Calculated properties

* gamma′-Ni3Al (100) surface, slab: large: learned potential, on a structure that it relaxed and DFT didn't carbon adsorption energy predicted by a machine-learning interatomic potential on a structure optimised by the potential rather than by DFT 0.40 eV, oxygen adsorption energy predicted by a machine-learning interatomic potential on a structure optimised by the potential rather than by DFT -0.62 eV, E_ads(C) − E_ads(O) from an MLIP (MLIP-relaxed structure, no DFT relaxation) 1.02 eV
* Pd13Be11Ga2 [Cmmm], (010) surface: learned potential, on a structure that it relaxed and DFT didn't carbon adsorption energy predicted by a machine-learning interatomic potential on a structure optimised by the potential rather than by DFT 4.61 eV, CH3 adsorption energy E_ads by machine-learned force field (MLFF-optimised geometry, not re-optimised with DFT) 0.73 eV, MLIP-predicted ΔE_C* − ΔE_CH3* on a structure relaxed with the MLIP only 3.88 eV
* Co27Ag20Ge25Si (0001) surface [P-62m], slab: large: learned potential, on a structure that it relaxed and DFT didn't carbon adsorption energy predicted by a machine-learning interatomic potential on a structure optimised by the potential rather than by DFT 3.96 eV, CH3 adsorption energy E_ads by machine-learned force field (MLFF-optimised geometry, not re-optimised with DFT) 0.66 eV, MLIP-predicted ΔE_C* − ΔE_CH3* on a structure relaxed with the MLIP only 3.30 eV